DFT results

When Hg3Re2O8S2 [C2/c] is calculated with HSE06, the formation energy from the elements is -1.12 eV atom⁻¹.
We ran PBE on Na4SiSe2S2 [P2_12_12] and found that its formation energy from the elements is -1.02 eV atom⁻¹.
When Co3Al3Cr2O12 [R3] is calculated with r²SCAN+U, the formation energy from the elements is -2.30 eV atom⁻¹.
We ran r2SCAN on HgMnO3 [R-3c] and found that its formation energy from the elements is -1.23 eV atom⁻¹.